DFT results

We ran HSE06 hybrid DFT on a gallium-on-silicon substitution adjacent to a phosphorus-on-silicon substitution in zinc-blende Si$_{0.5}$Ge$_{0.5}$ (ordered alloy structure) (remark: Ga_Si–P_Si(0) can rearrange into a lower defect; P_Si(+1) can rearrange into a lower defect) and found that its binding energy for Fermi energy at the valence band edge (positive means attraction) is 0.30 eV, its binding energy for Fermi energy at mid-gap (positive means attraction) is 0.30 eV, its binding energy for Fermi energy at the conduction band edge (positive means attraction) is 0.30 eV and its binding energy for neutral defects (positive means attraction) is 1.40 eV. When Zn on Sn's site next to Zn on Sn's site in rutile SnO2 (P42/mnm) is calculated with r2SCAN meta-GGA (remark: the host may rearrange around Zn_Sn–Zn_Sn(-2)), the binding energy for Zn$_\text{Sn}^{-}$ + Zn$_\text{Sn}^{-}$ -> (Zn$_\text{Sn}$–Zn$_\text{Sn}$)$^{2-}$ (positive means attraction) is 0.19 eV.